DFT results

With DFT-HSE06, we obtain for interstitial O in α-Al2O3 [R-3c] (charge -1, spin 1/2, about C2 symmetry, nucleus: Al with 6 O at 1.86 to 1.99 Å, 2.78 Å from the atom with the most spin, mean of 2 alike) (remark: this charge is never the stable one; the isotropic part lacks core polarization) a principal ²⁷Al hyperfine value (smallest in size) of 0.49 MHz, a principal ²⁷Al hyperfine value (middle in size) of -1.05 MHz and a principal ²⁷Al hyperfine value (largest in size) of -1.20 MHz.